Formula  Symmetry  Case  Functional  Result
tetragonal HfZrTa₂V₄Ge₄  I4mm  -  DFT-r2SCAN  lattice constant a 5.142 Å; lattice parameter c 14.37 Å; volumetric mass density 9.842 g/cm^3; average nearest-neighbor distance ⟨dNN⟩ 2.608 Å
spinel GeSi₂N₄  -  5 GPa  DFT-r2SCAN  lattice constant a 7.844 Å; volumetric mass density 5.087 g/cm^3; average nearest-neighbor distance ⟨dNN⟩ 1.860 Å; minimum first-shell distance around Si 1.876 Å; longest Si bond length in the first coordination shell 1.876 Å; relative change in volume ΔV/V0 -1.645 %
tetragonal BeZnGe₂N₄  I4̄  1.5 GPa  DFT-r2SCAN  lattice constant a 4.340 Å; lattice parameter c 8.629 Å; volumetric mass density 5.633 g/cm^3; average nearest-neighbor distance ⟨dNN⟩ 1.837 Å; minimum first-shell distance around Be 1.795 Å; longest Be bond length in the first coordination shell 1.795 Å
monoclinic ordered HfS₁.₅Se₀.₅  Pm  -  r2SCAN+rVV10  lattice constant a 5.987 Å; b 3.660 Å; lattice parameter c 6.337 Å; volumetric mass density 6.363 g/cm^3; average nearest-neighbor distance ⟨dNN⟩ 2.560 Å; interaxial angle β in the conventional cell 90.13 °